DFT results

Within r²SCAN, a neutral N vacancy in Sc9Ti3N13 [R3] (N-rich) is found to have a formation energy of 2.7 eV.

Within r²SCAN, neutral V<sub>Ga</sub> in CaGaI<sub>3</sub> [Pnma] (Ga-rich) is found to have a formation energy of 0.7 eV.

Neutral V<sub>N</sub> in CaGd<sub>3</sub>N<sub>8</sub>Tb<sub>4</sub> [I4/mmm] (N-rich) was studied in r²SCAN, where its formation energy equals 0.5 eV.

Neutral V<sub>W</sub> in alpha-tungsten monoboride [I4<sub>1</sub>/amd] (W-rich) was studied in r²SCAN, where its formation energy equals 1.3 eV.

Within r²SCAN, neutral V<sub>Ga</sub> in Ga<sub>2</sub>IrZr<sub>6</sub> [P-62m] (Ga-rich) is found to have a formation energy of 3.5 eV.

Within r²SCAN, a neutral Ga vacancy in GaAl3N4 [Cm] (Ga-rich) is found to have a formation energy of 7.5 eV.

Within HSE06, neutral V<sub>O</sub> in AgAlBe<sub>2</sub>O<sub>4</sub> [R-3m] (O-rich) is found to have a formation energy of 4.8 eV.

Neutral V<sub>Al</sub> in ordered Ga<sub>0.5</sub>Al<sub>0.5</sub>Te [Cmc2<sub>1</sub>] (Al-rich) was studied in r²SCAN+rVV10, where its formation energy equals 1.6 eV.

A neutral Al vacancy in CaAl4O7 [C2/c] (Al-rich) was studied in r²SCAN, where its formation energy equals 12.5 eV.

Within r²SCAN, neutral V<sub>Mn</sub> in Al<sub>4</sub>Fe<sub>2</sub>MnNi [R-3m] (Mn-rich) is found to have a formation energy of 0.6 eV.

Neutral V<sub>O</sub> in Cs<sub>2</sub>HfO<sub>12</sub>TeW<sub>2</sub> [C2/m] (O-rich) was studied in HSE06, where its formation energy equals 2.1 eV.

Within r²SCAN+rVV10, a neutral Cu vacancy in KCuHfTe3 [Cmcm] (Cu-rich) is found to have a formation energy of 0.4 eV.

Within r²SCAN, neutral V<sub>N</sub> in N<sub>16</sub>O<sub>9</sub>WZr<sub>15</sub> [R3] (N-rich) is found to have a formation energy of 1.5 eV.

Neutral V<sub>N</sub> in N<sub>48</sub>OsW<sub>7</sub>Zr<sub>24</sub> [Cm] (N-rich) was studied in r²SCAN, where its formation energy equals 0.7 eV.

Neutral V<sub>S</sub> in CuLaS<sub>3</sub>Sr [Pnma] (S-rich) was studied in r²SCAN, where its formation energy equals 4.1 eV.

Neutral V<sub>Bi</sub> in BaBiSn<sub>2</sub> [R-3m] (Bi-rich) was studied in r²SCAN+rVV10, where its formation energy equals 0.5 eV.